Simulation summary

Within r2SCAN+SOC, Ta3Nb4 (I4/mmm) is found to have a cell volume per atom of 18.0 A^3/atom.